First-principles data

## LaTiNbO6 in P3
DFT-r2SCAN results
calculated least direct gap: 4.07 eV

## Li3CuCl4 in I4/mmm
DFT-HSE06 results
calculated least direct gap: 4.76 eV

## Ti2O3(CNO)2 in Cm
DFT-HSE06 results
calculated least direct gap: 3.44 eV

## NaCaAs in Pnma
DFT-HSE06 results
calculated least direct gap: 1.79 eV

## In3Sn4P3S4 in P1
DFT-HSE06 results
calculated least direct gap: 1.47 eV

## LiYCl4 in I41/a
DFT-HSE06 results
calculated least direct gap: 5.99 eV

## Li2SiB2O6 in Fdd2
DFT-HSE06 results
calculated least direct gap: 8.52 eV

## Na3Li4Be3Cl13 in P63
DFT-PBEsol results
calculated least direct gap: 5.37 eV

## LaTiBO5 in P2_1/c, spin-unpolarized
DFT-r2SCAN results
calculated least direct gap: 3.77 eV

## MgSnP2 in I-42d
DFT-HSE06 results
calculated least direct gap: 2.10 eV

## Ge2TeO6 in P-31m
DFT-r2SCAN results
calculated least direct gap: 2.54 eV
calculated band gap with spin-orbit coupling: 2.18 eV

## Rb2PdH6 in Fm-3m
DFT-HSE06 results
calculated least direct gap: 4.50 eV

## ScAlO3 in R3c
DFT-HSE06 results
calculated least direct gap: 6.81 eV

## Zr(CO3)F2 in Cmm2
DFT-HSE06 results
calculated least direct gap: 5.25 eV
density: 3.15 g/cm³

## VO2F in P2_1/m
r2SCAN+rVV10 results
calculated least direct gap: 2.94 eV

## Rb2KGe3Cl9 in P3c1
DFT-HSE06 results
calculated least direct gap: 4.02 eV

## Li3AlF6 in Pna2_1
DFT-HSE06 results
calculated least direct gap: 10.70 eV

## YScSe2I2 in P2_1/m
DFT-HSE06 results
calculated least direct gap: 2.56 eV

## K2Pb2O3 in I213
DFT-HSE06 results
calculated least direct gap: 2.36 eV

## 1T-PtS2
DFT-HSE06 results
calculated least direct gap: 1.68 eV

## SnB2O3F2 in P3
DFT-HSE06 results
calculated least direct gap: 5.91 eV

## Ba3WO6 in P21/c
DFT-HSE06 results
calculated least direct gap: 4.43 eV
calculated band gap with spin-orbit coupling: 4.27 eV
density: 6.81 g/cm³
energy above competing phases: 20 meV/atom

## RbC2O2 in P4/mmm
DFT-HSE06 results
calculated least direct gap: 3.89 eV

## Hf3SiO8 in Cm
DFT-r2SCAN results
calculated least direct gap: 5.34 eV